First-principles data

Crystal & Case & Functional & Remark & Shortest edge of the pseudocubic cell [Å] & Middle edge of the pseudocubic cell [Å] & Longest edge of the pseudocubic cell [Å] \\
\hline
Ca-doped monoclinic HfO$_{2}$ (P21/c) with Ca on 3.12% of cation sites and charge-compensating vacancies on 1.56% of O sites & in-plane lattice fixed to the polar phase's (111) plane at +1% biaxial strain, most stable orientation of this phase, one Hf$_{31}$CaO$_{63}$ special quasirandom structure & LDA & not checked against measurements & 4.874 & 5.026 & 5.245 \\